DFT results

At the r2SCAN+D3(BJ) level, a neutral oxygen interstitial in NbTi₅C₆ [P-3m1] (48-atom cell) shows a mean density of states in a window of roughly ±0.4 eV centred on EF of 0.199 states/eV per atom.
According to HSE06 hybrid DFT, I substituting for Te in Ti2Te3 [R-3] (1 in 18) has a ΔE_sub of 0.4 eV.
At the r2SCAN meta-GGA level, tellurium-site arsenic (2-fold site) in a sheet of GeTe (1 in 16) shows a vacuum work function of 4.7 eV.
According to GGA-PBEsol, the (100) surface plane of Pt₈PdAl₂ [C2/m] (13.3 Å film) has a vacuum work function of 4.9 eV.
According to r2SCAN meta-GGA, Y2Sc2Sb3Te [Cmmm] has a ΔEf of -1.3 eV atom⁻¹.
According to r2SCAN meta-GGA, the (100) surface plane of TaCoNi₂ [I-4m2] (5.4 Å film) has a mean density of states in a window of roughly ±0.2 eV centred on EF of 1.228 states/eV per atom.
According to BLYP, Pt₃ZnPbSb [Amm2] (remark: doubtful: it includes the strain energy of another functional's geometry) has a Pt₃ZnSb₂–Pt₃ZnPb₂ mixing energy (Cmcm endmembers as reference) of 3.035 meV atom⁻¹.
According to PET-OMAD-S (machine-learned potential), Sr2CuSi [R3m] has a B0 of 35 GPa.
At the GGA-PBEsol level, Au₂Cu₂Sn [P4/mbm] shows a ΔEf of 0.0 eV atom⁻¹.
According to HSE06 hybrid DFT, a neutral hydrogen interstitial in KICl₂ [R-3m] (28-atom cell) has a max. displacement of host atoms of 1.738 angstrom.
At the MS-PBEl level, the (110) surface plane of SrCaSi [F-43m] (12.9 Å film) shows a calculated Eg^dir of 0.595 eV.
At the HSE06 hybrid DFT level, the (110) surface plane of GaAl₄N₅ [I4/m] (18.3 Å film) shows a calculated energy band gap of 3.6 eV.
At the HSE06 hybrid DFT level, manganese-site nickel (site 2 of 3) in Mn₄CrO₈ [C2/m] (1 in 8) (remark: not the ground state) shows a mean density of states in a window of roughly ±0.4 eV centred on EF of 0.002 states/eV per atom, a total spin moment ms of the cell of 33 μB and a maximum site-projected spin moment of 4.328 μB.
According to r2SCAN meta-GGA, the (101) surface plane of RaCd₂P₂ [I4/mmm] (12.2 Å film) has a surface energy γ of 0.6 J m-2.
According to HSE06 hybrid DFT, a (110) thin film of Pb₃SnSe₄ (about 12 Å thick ({100} on the underlying cubic axes), with Ge for the outermost Sn) has a calculated energy band gap of 1.3 eV.
According to r2SCAN meta-GGA, oxygen-site nitrogen (site 2 of 2) in CuAsO₄ [C2/c] (3.12% N) has a total spin moment ms of the cell of 1 μB and a maximum site-projected spin moment of 0.721 μB.